We ran r2SCAN+rVV10 on PtBaSb$_2$ (Cmcm) and found that its intraband plasma frequency is 3.84 eV, its rms electron group velocity at E$_F$ is 7.27 ×10⁵ m/s, its bulk resistivity × electron mean free path is 25.1 ×10⁻¹⁶ Ω m², its minimum unscreened plasma frequency is 2.27 eV, its ω$_p$,max is 4.63 eV and its ρ$_{0λ}$ along the best axis is 17.8 ×10⁻¹⁶ Ω m².
When YN$_3$O$_9$ (P2$_1$/c) is calculated with HSE06, the theoretical energy band gap is 5.36 eV.
We ran r2SCAN on Zr$_3$CBi (Cmcm) and found that its elastic tensor component C$_{44}$ is 72.5 GPa, its elastic tensor component C$_{55}$ is 90.3 GPa and its elastic tensor component C$_{66}$ is 95.2 GPa.
When CaGeB$_2$O$_6$ (C2/c) is calculated with r2SCAN, the Ge quadrupolar coupling constant C$_Q$ (absolute value) is 15.2 MHz, the position of the highest-frequency peak in the germanium NQR spectrum is 2.53 MHz, the principal EFG component V$_{zz}$ at the B site is 2.70 ×10²¹ V/m², the (V$_{xx}$ − V$_{yy}$)/V$_{zz}$ at the B site is 0.05, the B quadrupolar coupling constant C$_Q$ (absolute value) is 2.65 MHz and the position of the highest-frequency peak in the boron NQR spectrum is 1.33 MHz.
We ran r2SCAN on MgPdZn2 (I4/mmm) and found that its elastic tensor component C$_{11}$ is 133 GPa, its elastic tensor component C$_{12}$ is 115 GPa, its elastic tensor component C$_{13}$ is 74.1 GPa, its elastic tensor component C$_{33}$ is 166 GPa, its elastic tensor component C$_{44}$ is 76.3 GPa and its elastic tensor component C$_{66}$ is 80.0 GPa.
When PaBi$_3$Tl$_3$Se$_8$ (R-3m) is calculated with r2SCAN+rVV10, the in-plane electron effective mass m*$_{ab}$ is 0.49 m_e and the effective electron mass in the c direction is 0.35 m_e.
We ran HSE06 on Co$_3$K$_2$F$_8$ (C2/m) and found that its theoretical energy band gap is 4.93 eV.
When B2 TlCl is calculated with r2SCAN+rVV10, the average Bader charge of Tl is 0.73 e and the average Bader charge of Cl is -0.73 e.
When GeSeS (Pmm2) is calculated with r2SCAN+rVV10, the modulus of rigidity is 13.9 GPa, the modulus of elasticity in tension is 36.2 GPa, the ν is 0.30, the mass density is 4.19 g/cm³, the bulk modulus is 23.1 GPa and the A^U is 21. Measurements on GeSeS (α) find a density of 4 g/cm³.
We ran r2SCAN on Be$_{13}$Eu (Fm-3c) and found that its 450 nm reflectance is 44 %, its 550 nm reflectance is 52 %, its 633 nm reflectance is 52 % and its 650 nm reflectance is 53 %.
When CaMg14Co (Pm) is calculated with r2SCAN, the V/N is 22.6 Å^3/atom.
When MnMgGe (P4/nmm) is calculated with r2SCAN, the formation energy from the elements is -0.30 eV per atom.
When AlRhTh (P-62m) is calculated with r2SCAN, the modulus of rigidity is 44.3 GPa, the modulus of elasticity in tension is 119 GPa, the ν is 0.34, the mass density is 9.76 g/cm³, the bulk modulus is 122 GPa and the A^U is 0.18.
When La2ZnS4 (Pnma) is calculated with r2SCAN+rVV10, the slope of E$_g$ versus pressure is -3.3 meV/GPa, the theoretical hydrostatic deformation potential of the gap (dE_g/dlnV) is 0.20 eV, the theoretical volume deformation potential of the minimum direct band gap is -0.76 eV and the bulk modulus is 59.1 GPa.
We ran r2SCAN on PtLa$_4$S$_7$ (C2/m) and found that its electron occupation of the 5d subshell per lanthanum atom is 1.7, its electron occupation of the 4f subshell per lanthanum atom is 0.2, its occupied La 4f band center relative to the Fermi level is -1.48 eV, its electron occupation of the 5d subshell per platinum atom is 8.6, its occupied Pt 5d band center relative to the Fermi level is -2.65 eV and its electron occupation of the 3p subshell per sulfur atom is 4.7.
When CaNiAs2 (I-4m2) is calculated with r2SCAN, the (V$_{xx}$ − V$_{yy}$)/V$_{zz}$ at the As site is 0.22, the As quadrupolar coupling constant C$_Q$ (absolute value) is 118 MHz and the position of the highest-frequency peak in the arsenic NQR spectrum is 59.4 MHz.
When DyKSiS$_4$ (P2$_1$) is calculated with r2SCAN, the first-neighbor distance r(Si–S) is 2.10 Å, the first-neighbor distance r(Dy–S) is 2.77 Å and the first-neighbor distance r(K–S) is 3.22 Å.
When AuRh$_6$Hf$_5$ (Immm) is calculated with r2SCAN, the formation energy from the elements is -0.89 eV per atom.
When AlAgBa$_2$ (P2$_1$/m) is calculated with r2SCAN, the Re(ε) at 633 nm is -1.8 and the imaginary part of the dielectric function at 633 nm is 15.
We ran r2SCAN on YZn17Al (R3m) and found that its V/N is 15.4 Å^3/atom.
We ran r2SCAN+rVV10 on C$_{10}$H$_8$CaO$_{11}$Zn (P2/c) and found that its formation energy from the elements is -1.02 eV per atom.
We ran r2SCAN+rVV10 on TlAgBaI4 (P21/m) and found that its mean Tl Bader volume is 33.3 Å³, its mean Ag Bader volume is 23.8 Å³, its mean Ba Bader volume is 29.3 Å³ and its mean I Bader volume is 48.0 Å³.
We ran r2SCAN on Y2ScMg8 (C2/m) and found that its modulus of rigidity is 20.3 GPa, its modulus of elasticity in tension is 52.6 GPa, its ν is 0.29, its mass density is 2.57 g/cm³, its bulk modulus is 42.3 GPa and its A^U is 8.4.
We ran r2SCAN+U on V$_3$Sr$_2$O$_8$ (C2/m) and found that its bulk modulus B$_0$ is 118 GPa.